Computed values

We ran PBEsol on HfZrPbCaO6 (I-4, #82) and found that its energy of formation is -2.99 eV/atom.